CH3CH(CH3)NCHCHNC(CH2)CH3 on Ni/Si-terminated NiSi(111) / rev-vdW-DF2 / shortest C-Si distance (adsorbate C, surface Si) 1.92 Å / shortest N-Si distance (adsorbate N, surface Si) 1.77 Å / longest C-C bond length in the adsorbate 1.55 Å / max. C-N bond length (adsorbate) 1.51 Å
SiOCH, modeled as methylated amorphous SiO2 with 2.8 Si-CH3 and 1.4 OH per nm², inhibitor layer of trimethoxy(propyl)silane (bound by Si(nPr)(OMe)3 + H* → SiC5H13O2* + CH4O), supercell area of 1.45 nm² / HSE06-D3(BJ)//r²SCAN+rVV10 (remark: r2SCAN+rVV10 missed its lab check on layers' densities and losses; another form might fill its gaps; one patch of a glass that a learned potential made; the slab may have a lower form; this layer may not form) / saturation coverage θ_sat (filled until no sites remain or further molecules gain over 0.6 eV less than the first) 0.7 molecules per nm²
silicon–bismuth neutral-atom pair in isolation, lowest-lying state found, rV(r)/(Z_1Z_2) in atomic units / scalar-relativistic r²SCAN (remark: not checked against measurements) / screening function at an interatomic distance of 0.6 Å 0.0352 / screening function at an interatomic distance of 0.7 Å 0.0249 / screening function at an interatomic distance of 0.8 Å 0.0175 / screening function at an interatomic distance of 0.9 Å 0.0122
enol tautomer of acetylacetone adsorbed on bare W(110), non-dissociative adsorption, θ = 0.88 nm⁻² / vdW-DF2 / shortest adsorbate–surface O–W distance 2.08 Å
H atom transfer from adsorbed CH3CH2CH2CH to the Si-terminated CoSi2(111) surface, leaving CH3CH2CH2C* / RPBE//rev-vdW-DF2 / forward barrier Ea,fwd, referenced to the adsorbed reactant 1.36 eV
the second transition state in the aqueous cleavage of the In-As bond of In(OH)2(H2O)-AsH2 (a cluster model of InAs) by water, 3 further explicit waters, in pure water, hydrolysis; at this point: In-As breaks / ωB97M-V/SMD//B3LYP-D4 / bond order (Wiberg) of the In–As linkage to the departing fragment 0.15 / IAO-derived charge of the indium center 1.58 e / q_IAO(leaving As) 0.16 e
4H-SiC (P63mc), P on C's site next to a vacancy of C, 4H polytype, charge 0, spin 1/2, on the hexagonal site of C and the quasi-cubic site of C, about Cs symmetry, nucleus: Si with 4 C at 1.88 to 1.90 Å, 3.11 Å from the atom with the most spin, mean of 2 alike / PBEsol on HSE06 geometries (remark: this charge is never the stable one) / Voronoi spin population of the atom 0.014 electrons
clean (001) face of HfO2 in the monoclinic phase, surface Hf atom (bonded to 6 O; 0.8 Å below the adsorbate-free surface's top heavy atom) beside reacted HF (split into F (on Hf) and H (on O)), adsorbed at a surface density of 0.95 × 10¹⁴ per cm² / PBEsol ΔSCF on r²SCAN+rVV10 geometries (remark: its lab check passed, but had no case like this; the surface is metastable, as it has a lower form; other products may be lower; less sure for a transition metal in a compound) / XPS chemical shift of Hf 4f7/2 from the substrate component 0.11 eV
a-Ga-Zn-O (cation ratio Ga:Zn = 5:1), O atom (bonded to 3 Ga; 2.82 Å from the defect) at an O vacancy holding one H (charge -1; as H on metal; the missing O was bonded to 2 Ga and 2 Zn; nearest metals Ga at 1.4 Å, Ga at 1.7 Å, Ga at 2.1 Å, Ga at 3.0 Å and Ga at 3.6 Å) / r²SCAN (remark: such values missed their lab check; a learned potential made the glass; metals trap two of the electrons, and in HSE06 such forms are almost never as stable as charge +1) / ¹⁷O quadrupolar coupling constant C_Q 6.42 MHz / quadrupole asymmetry parameter η 0.76
the aqueous cleavage of the Ge-Ge bond of GeHF2-GeH3 (a cluster model of germanium) by F⁻, 3 further explicit waters, etchant at 1 mol/L, associative path / PBE0-D3(BJ)/SMD//B3LYP-D4 (remark: this method missed its lab check; no saddle was found, so a constrained structure stands in for it; in ωB97M-V/SMD it lies below a neighboring minimum, so is no barrier from that side) / Gibbs free energy change at 25 °C from the separated reactants to transition state 1 (Ge-F bond-forming step) 34.7 kJ mol⁻¹
amorphous In-Ga-Zn oxide (In:Ga:Zn = 1:4:1), O atom (bonded to 1 In and 2 Ga; 3.38 Å from the defect) at interstitial H (charge -1; as H on metal; nearest metals Ga at 1.6 Å, Ga at 2.2 Å, Ga at 3.2 Å, Ga at 3.3 Å and In at 3.4 Å) / LAK on r²SCAN geometries (remark: such values missed their lab check; a learned potential made the glass; usually not the lowest form at this charge; includes a lasting rearrangement of the glass) / ¹⁷O quadrupolar coupling constant C_Q 5.10 MHz
CH2CCHCCH adsorbed on Si-terminated PtSi(011) (axes b < a < c) / optB88-vdW//rev-vdW-DF2 (remark: the same calculation in rev-vdW-DF2 missed its lab check on binding energies) / harmonic Gibbs free energy of adsorption at 10 Pa and 200 °C -1.84 eV / harmonic Gibbs free energy of adsorption at 10 Pa and 300 °C -1.55 eV / harmonic Gibbs free energy of adsorption at 10 Pa and 400 °C -1.26 eV
corundum (Al2O3), Al vacancy, charge -2, spin 1/2, about C1 symmetry, nucleus: O with 4 Al at 1.86 to 2.04 Å, 2.5 Å from the atom with the most spin / PBEsol on HSE06 geometries / isotropic hyperfine interaction with the oxygen-17 nucleus -9.67 MHz / electron–nuclear dipolar coupling constant T for ¹⁷O (A∥ = A_iso + 2T) -20.6 MHz / Voronoi spin population of the atom 0.126 electrons
H-terminated Si(111) (one H per surface Si atom), band of the bend of SiH bonded to three Si (2 modes per cell) at the reacting site before the step Si-H* + HfCl4 → Si-HfCl3* + HCl, simulation cell of 1.2 nm² / r²SCAN+rVV10 / intensity-weighted mean harmonic frequency 629 cm^-1 / harmonic band position after H → D exchange 469 cm^-1
brookite TiO2 with 1 Al for Ti and 1 F for O in 8 formula units, most favorable arrangement found, no external stress / GGA-PBEsol (remark: the same calculation in r2SCAN+rVV10 missed its lab check; these methods wrongly put other TiO2 phases below rutile; the brookite cell's phonons weren't tested) / E_rel (rutile reference) -29.2 meV per formula unit
molybdenite (MoS2) (P6_3/mmc), substitutional P on the S site next to H in an interstitial position, 2H phase, at the experimental lattice parameters, q = 0 / r²SCAN (remark: such values missed their lab check, which had only other elements) / initial-state chemical shift of the S 2p binding energy with respect to the defect-free host, averaged over 5 atoms located 4.9 Å from the center of the defect -0.07 eV
adsorbed BO on Mo(321) / rev-vdW-DF2 / shortest B-Mo distance (adsorbate B, surface Mo) 2.29 Å / shortest O-Mo distance (adsorbate O, surface Mo) 2.14 Å / d(B–O) in the adsorbate 1.38 Å
LaNi5P3 (Cmcm), relaxed using the r2SCAN functional, a the shortest axis and b the longest / r²SCAN + spin-orbit coupling + Boltzmann transport with a constant mean free path (remark: the same calculation in r2SCAN missed its lab check) / apparent carrier concentration from the magnitude of the mean Hall coefficient at 295 K 4.29 ×10²² cm⁻³ / carrier Hall mobility normalised to a mean free path of 1 nm at 295 K 0.780 cm²/Vs
clean Pd(111) surface, etch step SF6(g) → F (on 1 Pd) + F (on 3 Pd) + SF4 (on 1 Pd), where the SF4 is held only through its F, with no bond from its S to the surface (SF6 breaking its S-F bond), cell area 1.05 nm² / rev-vdW-DF2//r²SCAN+rVV10 (remark: not checked against measurements; its electronic state is in doubt) / intrinsic barrier from the adsorbed state 0.55 eV / transition-state energy relative to the separated reactants 0.37 eV / transition-state energy relative to the final state, ETS − EFS 1.10 eV / Ea,overall (largest rise from any state to a later one) 0.55 eV
180-degree domain wall lying in (100) in ferroelectric Pca21 ZrO2, half-unit-cell shift of the polar layers, tetragonal pattern preserved, -2% biaxial strain transverse to the polar axis / r²SCAN (remark: not checked against measurements) / domain wall formation energy (DWE) 401.2 mJ/m² / barrier for the whole wall to move one step, with oxygen staying in its cation tetrahedron 4.1 mJ/m² / polarisation jump ΔP across the wall, oxygen not leaving its cation tetrahedron 118.0 μC cm⁻²
Si–Si oxidation reaction between the HO2⁻ anion and the Si(SiH3)2(OH)–SiH3 molecular cluster model of silicon in water, reactants plus 6 explicit H2O, etchant conc. 1 M, multistep oxidative route / PBE0-D3(BJ)/SMD//B3LYP-D4 (remark: this method missed its lab check) / effective activation Gibbs energy at 25 °C (maximum rise above the lowest preceding minimum, reactants included) 45.2 kJ mol⁻¹ / log10 of the Eyring rate constant per bond (s⁻¹) at 25 °C and 1 M etchant 4.9
a shorted capacitor of polar (Pca21) Hf0.5Zr0.5O2 (001) between Si-ended CoSi2(001) electrodes, 8 cation planes thick, ordered alloy, fluorite-type CoSi2 strained to fit the film, abrupt single-domain model, polarization counted from cubic fluorite, with 1 O removed for each outermost cation at its top interface, at the bottom electrode / TASK on r²SCAN+rVV10 geometries (remark: the same calculation in r2SCAN+rVV10 missed its lab check; the electrode is strained by up to 5.1%; includes any change in the interface's bonding) / change in electron barrier height on polarisation reversal (pointing away from the electrode minus towards it) -0.28 eV
one Ru atom on free-standing graphene with a divacancy whose 4 rim atoms each carry one H / HSE06+rVV10 on r²SCAN+rVV10 geometries (remark: not checked against measurements; a trap on the path costs more to leave; leaving the opening costs more) / penetration barrier through the sheet from the landing site 0.29 eV
periclase (MgO), As in an interstitial position / G0W0 from r²SCAN + r²SCAN relaxation energies (remark: a lower state may be missing; an unsure finite-size correction; the host's gap may be too narrow; not converged with the cell's size; not checked against measurements) / (3+/+) transition level above the valence band 4.06 eV